compound	space group	case	functional	remark	result
c-Si	-	S_Si-Te_Si, total magnetic moment 1 μB for q = +1 and 0 μB for q = 0	HISS	depends on the cell's size; such values missed their lab check	ΔE_rel at q = +1, initial geometry q = 0 0.01 eV; S (q = +1, from the q = 0 geometry) 0.45; effective vibrational energy ħΩ of the charge +1 state along the +1/0 configuration coordinate 21 meV; ΔE_rel at q = 0, initial geometry q = +1 0.01 eV; S (q = 0, from the q = +1 geometry) 0.44; effective vibrational energy ħΩ of the charge 0 state along the +1/0 configuration coordinate 20 meV
HfZrO4	Pc	La on Zr's site next to a vacancy of O, on the O site with 1 Hf + 2 Zr neighbours at a mean 2.11 Å, net spin 1 μB at charge -2 and 0 μB at charge -3	HSE06	one charge is never the lowest (negative U); such values missed their lab check	ΔE_rel at q = -2, initial geometry q = -3 0.81 eV; S (q = -2, from the q = -3 geometry) 26; effective vibrational energy ħΩ of the charge -2 state along the -2/-3 configuration coordinate 24 meV; ΔE_rel at q = -3, initial geometry q = -2 0.73 eV; S (q = -3, from the q = -2 geometry) 22; effective vibrational energy ħΩ of the charge -3 state along the -2/-3 configuration coordinate 24 meV
alpha-Al2O3	-	Zn_Al-H_i, total magnetic moment 2 μB for q = +2 and 1 μB for q = +1	HSE06	it has rearranged away from the named sites; from an extrapolated curve; such values missed their lab check	ΔE_rel at q = +2, initial geometry q = +1 1.33 eV
quartz (SiO2)	P3221	F_O-V_O, total spin moment of 1 μB in the +2 charge state and 0 μB in the +1 charge state, with a metastable structure in the +2 charge state	r2SCAN	one charge is never the lowest (negative U); the pair isn't bound at some charges; one charge would lose its carrier to a band; from an extrapolated curve; such values missed their lab check	ΔE_rel at q = +2, initial geometry q = +1 1.55 eV; S (q = +2, from the q = +1 geometry) 52